DFT results

Sc₄Ga₂O in I4/mmm by r²SCAN (remark: metallic, and in good metals electrons carry most of the heat) => Pugh ratio (K/G) 1.56, longitudinal sound velocity vL 6.36 km/s, shear wave velocity 3.74 km/s, average acoustic velocity 4.15 km/s, TD 467 K, glass limit of κ_lat 1.1 W m-1 K-1
NbFe₄Au in F4̄3m by r²SCAN (remark: metallic, and in good metals electrons carry most of the heat) => Pugh ratio (K/G) 2.09, longitudinal sound velocity vL 5.03 km/s, shear wave velocity 2.72 km/s, average acoustic velocity 3.03 km/s, TD 379 K, glass limit of κ_lat 1.0 W m-1 K-1
Zr₃CuAl₃Ge₂ in P6̄2m by r²SCAN (remark: metallic, and in good metals electrons carry most of the heat) => Pugh ratio (K/G) 1.75, longitudinal sound velocity vL 6.11 km/s, shear wave velocity 3.48 km/s, average acoustic velocity 3.87 km/s, TD 448 K, glass limit of κ_lat 1.1 W m-1 K-1
Sc₆O in Pnma by r²SCAN (remark: metallic, and in good metals electrons carry most of the heat) => Pugh ratio (K/G) 1.88, longitudinal sound velocity vL 6.14 km/s, shear wave velocity 3.43 km/s, average acoustic velocity 3.81 km/s, TD 412 K, glass limit of κ_lat 0.95 W m-1 K-1
VAs₂ in C2/m by r²SCAN => Pugh ratio (K/G) 1.27, longitudinal sound velocity vL 6.18 km/s, shear wave velocity 3.83 km/s, average acoustic velocity 4.22 km/s, TD 499 K, glass limit of κ_lat 1.2 W m-1 K-1
MoP₃O₉ in Cc by r²SCAN+U => Pugh ratio (K/G) 1.50, longitudinal sound velocity vL 5.58 km/s, shear wave velocity 3.31 km/s, average acoustic velocity 3.67 km/s, TD 461 K, glass limit of κ_lat 1.2 W m-1 K-1
Fe7O8 in P-1 by r²SCAN+U => Pugh ratio (K/G) 2.26, longitudinal sound velocity vL 6.75 km/s, shear wave velocity 3.56 km/s, average acoustic velocity 3.98 km/s, TD 541 K, glass limit of κ_lat 1.6 W m-1 K-1
CuMg₆MnO₈ in P4/mmm by r²SCAN+U (remark: metallic, and in good metals electrons carry most of the heat) => Pugh ratio (K/G) 1.69, longitudinal sound velocity vL 8.42 km/s, shear wave velocity 4.84 km/s, average acoustic velocity 5.37 km/s, TD 755 K, glass limit of κ_lat 2.2 W m-1 K-1
C₅H₄NO₃PSn in P2₁/c by r²SCAN+rVV10 => Pugh ratio (K/G) 1.02, longitudinal sound velocity vL 2.33 km/s, shear wave velocity 1.52 km/s, average acoustic velocity 1.67 km/s, TD 215 K, glass limit of κ_lat 0.56 W m-1 K-1
Sr₃Ag₂In in P4/mmm by r²SCAN (remark: metallic, and in good metals electrons carry most of the heat) => Pugh ratio (K/G) 1.90, longitudinal sound velocity vL 3.15 km/s, shear wave velocity 1.75 km/s, average acoustic velocity 1.95 km/s, TD 185 K, glass limit of κ_lat 0.38 W m-1 K-1
LaPdF₆ in P1̄ by r²SCAN => Pugh ratio (K/G) 1.91, longitudinal sound velocity vL 3.88 km/s, shear wave velocity 2.16 km/s, average acoustic velocity 2.40 km/s, TD 300 K, glass limit of κ_lat 0.80 W m-1 K-1
CaU(PO₄)₂ in Pnma by r²SCAN+U => Pugh ratio (K/G) 2.47, longitudinal sound velocity vL 6.14 km/s, shear wave velocity 3.15 km/s, average acoustic velocity 3.52 km/s, TD 452 K, glass limit of κ_lat 1.3 W m-1 K-1